DFT results

Hf2Nb2TiC5 in R3m, Ta substituting for Ti, 1 in 4 / hybrid DFT (HSE06) (remark: doubtful: it includes the strain energy of another functional's geometry) / substitution energy: 0.15 eV
CuBO2 in I-42d, (110) surface, 12.2 Å film / DFT (PBEsol) / ionization energy: 4.81 eV
Pb3SSeTe in P3m1, Se-site Br (Br_Se) (site 2 of 2), site fraction 1/6 / hybrid DFT (HSE06) / theoretical widest gap near the Fermi level: 0.926 eV / theoretical gap between filled and empty levels: 0.000 eV
V7Ni in I4/mmm, Cu substituting for Ni, 1 in 4 / DFT (r2SCAN) / lattice constant a: 4.166 Å / lattice constant c: 11.86 Å / mean distance from the doped site to its 8 nearest neighbours: 2.582 Å / change in volume per atom: 0.435 %
TiCu2 in P6/mmm, (10-10) face, 10.9 Å slab / optB86b-vdW (remark: doubtful: it includes the strain energy of another functional's geometry) / surface energy: 2.29 J/m2
Ba2SnTe3 in P-3m1, (11-20) face, 9.5 Å slab / hybrid DFT (HSE06) / mean distance to the nearest neighbour: 3.168 Å / distance between the film's outermost nuclei: 7.379 Å / shortest distance between two atoms: 2.937 Å
GaAl6P4As3 in Imm2, neutral As on the P site (As_P) (site 2 of 2), relative to the pure elements, supercell of 28 atoms / DFT (LDA) (remark: doubtful: it includes the strain energy of another functional's geometry) / formation energy: 0.23 eV
V3W2Al in P4/mmm, neutral W on the Al site (W_Al), supercell of 24 atoms / revTPSS / density of states within about 0.4 eV of the Fermi level: 0.831 states/eV per atom
Nb2CSb in R-3m, neutral vacant Sb site (Va_Sb), supercell of 28 atoms / DFT (LDA) / density of states within about 0.4 eV of the Fermi level: 0.692 states/eV per atom
Ca2RhPt3Si4 in C222, As substituting for Si (site 3 of 3), 1 in 12 / r2SCAN+rVV10 / density of states within about 0.4 eV of the Fermi level: 0.365 states/eV per atom
VF3 in Pm-3m, neutral Cu interstitial defect (Cu_i), 32-atom simulation cell, F-rich chemical potentials / DFT (r2SCAN) / formation energy: 2.07 eV
SrZn2F6 in P-31m, neutral vacant F site (Va_F), supercell of 27 atoms / hybrid DFT (HSE06) / theoretical widest gap near the Fermi level: 4.065 eV / theoretical gap between filled and empty levels: 1.363 eV / net spin moment of the cell: 1 μB / largest spin moment on one atom: 0.081 μB
BaTiO3 in Amm2, Ti-site Cd (Cd_Ti), site fraction 1/8 / SCAN+rVV10 (remark: doubtful: the moment doesn't fit the electron count, so bands are partly filled on this k-mesh) / net spin moment of the cell: 1.356 μB / largest spin moment on one atom: 0.149 μB
Ta2W2MoS10, neutral vacant Ta site (Va_Ta) (site 1 of 2) in a sheet, supercell of 30 atoms / DFT (LDA) / work function: 6.02 eV
Ca4BiTe2Br in I4/mmm, Bi-site P (P_Bi), site fraction 1/5 / hybrid DFT (HSE06) / substitution energy: -0.79 eV
monoclinic LaNbO4, Nb-site Re (Re_Nb), site fraction 1/4 / r2SCAN+D3(BJ) (remark: doubtful: the result may have an error that comes from the set-up or the analysis) / largest spin moment on one atom: 0.964 μB
AlBAs2 in P-4m2, B-site C (C_B), site fraction 1/8 / DFT (r2SCAN) / lattice constant a: 3.674 Å / lattice constant c: 10.67 Å / mean distance from the doped site to its 4 nearest neighbours: 2.139 Å / change in volume per atom: -0.216 %
Hf5Fe4Pd in P4/mmm, (110) face, 8.7 Å slab / DFT (r2SCAN) (remark: doubtful: it includes the strain energy of another functional's geometry) / surface energy: 2.28 J/m2
PdSi2P3 in Imm2 / optB86b-vdW / density of states within about 0.4 eV of the Fermi level: 0.153 states/eV per atom
ScFeGe in I4/mmm, (001) face, 12.5 Å slab / DFT (PBEsol) / surface energy: 0.79 J/m2
SnGeSi4 in P3m1, Sn-site Mg (Mg_Sn) (next to 1 Ge and 3 Si), site fraction 1/6 / DFT (PBEsol) / substitution energy: 1.05 eV
M'-type YTaO4, Y-site Sn (Sn_Y), site fraction 1/4 / DD-RSH-CAM (remark: doubtful: the k-mesh, or the interpolation on it, may be too coarse) / net spin moment of the cell: 0.250 μB / largest spin moment on one atom: 0.123 μB
HfAu5Zn4 in P4/mmm, (110) face, 6.6 Å slab / DFT (PBEsol) / surface energy: 1.15 J/m2
Li4UO5 in I4/m, (110) face, 4.7 Å slab / sX-LDA / electron affinity: 2.76 eV